r2SCAN+rVV10 gives a surface W atom (bonded to H and 10 W, and to Si of the adsorbate; level with the adsorbate-free surface's top heavy atom; one of 3 alike) beside the adsorbed product of the step SiH3* → SiH2* + H* (earlier: SiH4 dissociates at its bond to H) on pristine W(110) (coverage 0.88 per nm²) (remark: the product may have lower forms) a W-H bond distance of 1.99 Å, a shortest W–W bond length of 2.72 Å, a maximum W–W bond length of 3.25 Å and a W–Si bond length to the adsorbate of 2.47 Å.